First-principles data

With SevenNet-0 (machine-learned potential), we obtain for MoFeCo2P2 in P-62m a Hill shear modulus of 44.60 GPa, a polycrystalline Young's modulus (Hill) of 123.6 GPa, a C$_{11}$ of 248.2 GPa, a C$_{12}$ of 181.4 GPa, a C$_{13}$ of 144.6 GPa and a C$_{33}$ of 209.1 GPa. With SevenNet-0 (machine-learned potential), we obtain for Ta$_4$Ti$_3$C$_7$ in Cm a Hill shear modulus of 130.0 GPa and a polycrystalline Young's modulus (Hill) of 337.7 GPa. With PET-MAD-S 1.6 (machine-learned potential), we obtain for Ga$_5$AlN$_4$As$_2$ in P3m1 a Hill shear modulus of 58.60 GPa, a polycrystalline Young's modulus (Hill) of 151.6 GPa, a C$_{11}$ of 186.3 GPa, a C$_{12}$ of 79.97 GPa, a C$_{13}$ of 79.44 GPa and a C$_{33}$ of 259.9 GPa. Calculations on CuAu-ordered AgInSe2 in P-4m2 with GGA-PBEsol (remark: doubtful) yield a Hill shear modulus of 13.35 GPa, a polycrystalline Young's modulus (Hill) of 37.07 GPa, a C$_{11}$ of 77.49 GPa, a C$_{12}$ of 37.68 GPa, a C$_{13}$ of 49.40 GPa and a C$_{33}$ of 68.23 GPa. With r²SCAN, we obtain for LuIn$_2$GaO$_6$ in P$\bar{6}$m2 a Hill shear modulus of 59.67 GPa, a polycrystalline Young's modulus (Hill) of 160.4 GPa, a C$_{11}$ of 256.8 GPa, a C$_{12}$ of 170.3 GPa and a C$_{13}$ of 110.2 GPa. When InP (F-43m) is measured, the shear modulus is 33 GPa and the Young's modulus is 89 GPa. Calculations on WZ InP with PET-OMAD-S+D3(BJ) (machine-learned potential) yield a Hill shear modulus of 30.22 GPa, a polycrystalline Young's modulus (Hill) of 79.22 GPa, a C$_{11}$ of 111.0 GPa, a C$_{12}$ of 52.69 GPa, a C$_{13}$ of 42.49 GPa and a C$_{33}$ of 130.2 GPa. With PET-MAD-S 1.6 (machine-learned potential), we obtain for In$_3$P$_2$Sb in C222 a Hill shear modulus of 26.44 GPa, a polycrystalline Young's modulus (Hill) of 68.59 GPa, a maximum zone-centre phonon frequency ω$_{max}$ of the modelled cell of 308.0 cm-1, an energy relative to the ordered I$\bar{4}$m2 structure of 3.842 meV/atom, a Voigt-Reuss-Hill Poisson ratio ν$_{VRH}$ of 0.297 and an empirical Vickers hardness estimate of 3.993 GPa. Calculations on ScIn$_2$AlN$_4$ in P$\bar{4}$2m with GGA-PBE yield a Hill shear modulus of 58.17 GPa, a polycrystalline Young's modulus (Hill) of 153.5 GPa, a C$_{11}$ of 195.4 GPa, a C$_{12}$ of 118.9 GPa and a C$_{13}$ of 118.7 GPa. With GGA-PBEsol, we obtain for InAl$_2$Bi$_3$ in P3m1 (remark: doubtful: the k-mesh, or the interpolation on it, may be too coarse) a Hill shear modulus of 12.71 GPa, a polycrystalline Young's modulus (Hill) of 34.51 GPa, a C$_{11}$ of 55.90 GPa, a C$_{12}$ of 40.29 GPa, a Voigt-Reuss-Hill Poisson ratio ν$_{VRH}$ of 0.357 and a longitudinal sound velocity v$_l$ (polycrystalline) of 2.971 km s⁻¹. Calculations on Zr$_3$Mn$_3$Bi$_2$ in R32 with SevenNet-0 (machine-learned potential) yield a Hill shear modulus of 33.33 GPa, a polycrystalline Young's modulus (Hill) of 88.51 GPa, a C$_{11}$ of 133.3 GPa, a C$_{12}$ of 75.99 GPa, a C$_{13}$ of 49.41 GPa and a C$_{33}$ of 153.7 GPa. With MACE-MPA-0 (machine-learned potential), we obtain for MgCd$_2$ZnO$_4$ in Amm2 a Hill shear modulus of 28.05 GPa and a polycrystalline Young's modulus (Hill) of 77.13 GPa. With PET-OMat-S (machine-learned potential), we obtain for Nb$_2$MoO$_6$ in P4$_2$/mnm (remark: doubtful: it relaxed to a cell whose proportions differ from the given one's by over 8%) a Hill shear modulus of 66.42 GPa, a polycrystalline Young's modulus (Hill) of 178.3 GPa, a C$_{11}$ of 234.0 GPa, a C$_{12}$ of 173.7 GPa, a C$_{13}$ of 155.8 GPa and a C$_{33}$ of 259.0 GPa.